[r2SCAN] copper in No. 225, substitutional-interstitial Mo-B pair (Mo on the Cu site), supercell of 108 sites, pair distance 2.01 Å, 4 shared host neighbours, B with 5 neighbouring Cu (remark: not checked against measurements; the lone B has another site of nearly the same energy): binding energy Eb (positive values indicate an attractive interaction) = 0.647 eV
[r2SCAN] O solute at the Σ9(114)[1-10] STGB in bcc W, A = 0.85 nm² per solute (remark: not checked against measurements): segregation energy of the interstitial solute to the free surface, referenced to an interstitial site in bulk W, most favourable site on either fracture surface (negative favours segregation) = -5.18 eV
[CCSD(T)//ωB97X-D3(BJ)] electron-induced dipolar dissociation of gaseous AlH2F into F⁻ and AlH2⁺ (remark: not checked against measurements): minimum energy thermochemically required for the reaction at 0 K = 10.60 eV
[HSE06] Pt2Al in Pmma, r2SCAN structure, axes b < c < a: specific Sharvin conductance, (001) plane = 0.109 ×10¹⁵ S/m², specific Sharvin conductance, (100) plane = 0.144 ×10¹⁵ S/m², specific Sharvin conductance, (010) plane = 0.149 ×10¹⁵ S/m², specific Sharvin conductance, (110) plane = 0.152 ×10¹⁵ S/m², specific Sharvin conductance, (101) plane = 0.114 ×10¹⁵ S/m², specific Sharvin conductance, (011) plane = 0.142 ×10¹⁵ S/m²